Within TASK, interstitial O near the interface of amorphous Al2O3 on bixbyite In2O3(001) (0.0 Å into the amorphous Al2O3 from interface 2, bonded to 1 Al + 1 In + 1 O at charge +2, bonded to 4 In at charge -2) (remark: one site in one model; shallow levels aren't counted; the defect moves or rebonds away from this site; its depth differs with its charge) is found to have a thermodynamically stable charge state q at EF = Ev of bixbyite In2O3 of 2 e and a lowest-energy charge state when the Fermi level lies at the conduction band edge of bixbyite In2O3 of -2 e.